Computed values

1. CaMgFe6O10 [Amm2, #38]: HLE17 density of states within about 0.4 eV of the Fermi level 0.328 states/eV per atom, spin polarisation near the Fermi level -99.69 %, largest spin moment on one atom 3.923 μB